{"compound": "AlLiBr4", "space_group": "No. 65", "system": "(100) facet, 8.4 Å slab", "method": "PBEsol", "electron affinity [eV]": 4.7}
{"compound": "AlGa2In3N6", "space_group": "No. 8", "method": "PET-OMAD-S (machine-learned potential)", "shear modulus (Hill average) [GPa]": 75.57, "Young's modulus (Hill average) [GPa]": 195.2, "highest zone-centre vibration of the computed cell [cm⁻¹]": 687.6, "energy of mixing from Ga5AlN6 and In5AlN6 in the P31m structure [meV/atom]": 5.485, "Poisson's ratio (Hill average)": 0.292, "Vickers hardness (empirical estimate) [GPa]": 11.41}
{"compound": "Nb3TaO8", "space_group": "No. 65", "system": "(010) facet, 3.5 Å slab", "method": "MACE-MPA-0 (machine-learned potential)", "surface energy [J/m²]": 1.2}
{"compound": "Cd4MgSe3Te2", "space_group": "No. 8", "system": "Ga_Cd (site 4 of 4), substituted fraction x = 1/12", "method": "r2SCAN", "remark": "doubtful: it includes the strain energy of another functional's geometry", "substitution energy [eV]": 1.1}
{"compound": "trigonal NbLiO3", "method": "PBE0", "calculated band gap [eV]": 5.7, "experiment": "optical gap = 3.78 eV (single crystal, indirect, non-reduced crystal, optical absorption)"}
{"compound": "Al5InN6", "space_group": "No. 157", "method": "r2SCAN", "calculated widest gap near the Fermi level [eV]": 3.646, "calculated gap between filled and empty levels [eV]": 3.646}
{"compound": "Ta2NbVO10", "space_group": "Pm", "system": "N substituting for O (site 2 of 10), 10% N", "method": "r²SCAN+rVV10", "net spin moment of the cell [μB]": 0.944, "largest spin moment on one atom [μB]": 0.537}
{"compound": "Cu2InAlO4", "space_group": "P-3m1", "system": "neutral Al-on-Cu antisite, 32-atom cell, from the pure elements", "method": "PBEsol", "formation energy [eV]": -0.8}
{"compound": "MoWTe4", "space_group": "No. 59", "system": "2D slab, number of layers: 1", "method": "HSE06@PBE", "electron affinity [eV]": 3.3}
{"compound": "WSSe", "space_group": "No. 8", "system": "2D slab, 2-layer", "method": "PET-MAD-S 1.6+D3(BJ) (machine-learned potential)", "cleavage energy [J/m²]": 0.5}
{"compound": "cubic GaSb", "system": "Se_Sb, substituted fraction x = 1/16", "method": "WC", "calculated gap between filled and empty levels [eV]": 0.000}
{"compound": "Cd4SSe3", "space_group": "No. 8", "system": "(010) facet, 6.4 Å slab", "method": "revPBE+D3(BJ)", "remark": "doubtful: it includes the strain energy of another functional's geometry", "surface energy [J/m²]": 0.6}